Simulation summary

According to r2SCAN, BaAuAlSi2 (Imm2) has a net spin moment of 0.0 μ_B/atom. At the r2SCAN+U level, CaUMoO6 (P-1) shows a maximum magnetic moment on an individual atom of 0.92 Bohr magnetons, a magnetization of 0.20 T and a min(E_non-FM) − EFM of 2 meV per magnetic atom.